Simulation summary

- the reaction CH3CH2CH2* → CH3CHCH2* + H* on Mo(110): RPBE//rev-vdW-DF2 (remark: not checked against measurements) energy change of the surface reaction, each species adsorbed on its own -0.36 eV
- amorphous SiO2 with 4.1 OH/nm², reaction O-[C5H13O2Si]* + HfCp(NMe2)3 → O-Hf(C5H5)(NMe2)2* + [C5H13O2Si]NMe2 (HfCp(NMe2)3 = (cyclopentadienyl)tris(dimethylamido)hafnium) at a full inhibitor layer of trimethoxy(propyl)silane (bound by Si(nPr)(OMe)3 + H* → SiC5H13O2* + CH4O; 2.8 per nm²), less one molecule per cell,, 1.45 nm² cell: optB88-vdW//r2SCAN+rVV10 (remark: not checked against measurements; one patch of a glass that a learned potential made; the slab has a lower form) ΔE_rxn (separated reactants → adsorbed products) 0.55 eV
- the reaction Ru(CH2CHCHCH2)* → Ru(CH2CHCHCH)* + H* on Ru(10-11): r2SCAN+rVV10//rev-vdW-DF2 (remark: this method puts whole depositions too far uphill) energy change of the surface reaction, each species adsorbed on its own -0.49 eV
- elementary step CH2CO* + * → CH2C* + O* on Rh(111): RPBE//rev-vdW-DF2 (remark: not checked against measurements) energy change of the surface reaction, each species adsorbed on its own -0.20 eV
- AlH2F(a) → AlHF(a) + H(a) on the Al-terminated (110) face of Al3Ta: r2SCAN+rVV10//rev-vdW-DF2 (remark: this method puts whole depositions too far uphill) energy change of the surface reaction, each species adsorbed on its own 0.72 eV
- conversion of cyclo[CCH2CH2CHCHCH2CH2CH]* to cyclo[CCH2CHCHCHCH2CH2CH]* + H* over IrSi(011) (Si-terminated, axes chosen so that b < a < c): RPBE//rev-vdW-DF2 (remark: not checked against measurements) energy change of the surface reaction, each species adsorbed on its own -0.14 eV
- clean (100) surface of TiN, reaction [C4H7O]* + MoCl5 → Cl* + [C4H7O]MoCl4* at a full inhibitor layer of butanal (bound by butanal → C4H7O* + ½ H2; 5.6 per nm²), less one molecule per cell,, 1.78 nm² cell: r2SCAN+rVV10 (remark: not checked against measurements; in the adsorbed product the ligand only bridges to the surface; other bonds change too) ΔE_rxn (separated reactants → adsorbed products) -3.34 eV
- elementary step CH2CO* + * → CH2* + CO* on W(110): r2SCAN+rVV10//rev-vdW-DF2 (remark: not checked against measurements) energy change of the surface reaction, each species adsorbed on its own -0.28 eV
- Al2O3 in the amorphous state, reaction Al-O + CH3OH → Al-OCH3 + H-O of one molecule with one Al-O bond, lowest found in a search over such bonds: r2SCAN+rVV10 (remark: this method missed its lab check on reaction energies; a learned potential made the glass; the search is unsure in glasses with a metal; the attacked bond doesn't fully break) energy of reaction from the separated gas molecule and glass, negative when energetically favored -0.11 eV